Computed values

compound  case  method  mean bond length ⟨r⟩ of the stretching bonds [Å]
OH-terminated α-cristobalite SiO2(101) with 4.9 single Si-OH groups per nm²  band of the O-H stretch of hydrogen-bonded OH bonded to Si (one mode per cell) at the reacting site before the step O-HfCl3* + MeNH2 → O-HfCl2(NHMe)* + HCl (earlier: HfCl4 binds at O-H and loses Cl as HCl), cell covering 1.6 square nanometres  DFT-PBEsol  0.985